The (100) face of Pt₃CuB (space group Pm3̄m) was studied in DFT (r2SCAN), where its surface energy per unit area equals 0.94 J m-2.